Calculated properties

## MnBa2B2O6 (C2/m, #12)
PET-OMat-S (machine-learned potential) results
remark: not the ground state
bulk modulus: 79 GPa

## TlBO3 (R-3c)
MACE-MPA-0 (machine-learned potential) results
bulk modulus: 106 GPa

## Hg2MgTe3 (Imm2, #44)
PET-MAD-S 1.6+D3(BJ) (machine-learned potential) results
bulk modulus: 40 GPa

## Hg2Zn3SeS3Te (Pm)
Stillinger-Weber (force field) results
bulk modulus: 79 GPa

## RbLi2SbBr6 (R-3)
MACE-MPA-0 (machine-learned potential) results
bulk modulus: 15 GPa

## ordered Sn0.25Ge0.5Si0.25Se1.75S0.25 (P1, #1)
PET-OMat-S (machine-learned potential) results
bulk modulus: 14 GPa

## Ca3PCl3 perovskite
DFT (PBEsol) results
bulk modulus: 44 GPa

## Bi2CdSrK2 (P-4m2, #115)
DFT (r2SCAN) results
bulk modulus: 19 GPa